Calculated properties

Q: What does SevenNet-l3i5 (machine-learned potential) give for InAlN2 (P3m1)?
A: The cell volume per atom is 13.3 Å^3/atom.